r²SCAN-D4//PBE0-D3(BJ) run on the gas-phase reaction Ir(CO)3(NO) → Ir(CO)3 + NO (remark: not checked against measurements) finished: BDE at 298 K = 218.1 kJ/mol
scalar-relativistic LDA run on an isolated pair of neutral Si and Cr atoms, lowest electronic state found, relative to the separate atoms (remark: not checked against measurements) finished: interaction energy ΔE_int at 1 Å = 60.52 eV, interaction energy ΔE_int at 1.1 Å = 36.80 eV, interaction energy ΔE_int at 1.2 Å = 22.45 eV, interaction energy ΔE_int at 1.3 Å = 13.60 eV, interaction energy ΔE_int at 1.4 Å = 7.823 eV, interaction energy ΔE_int at 1.5 Å = 4.031 eV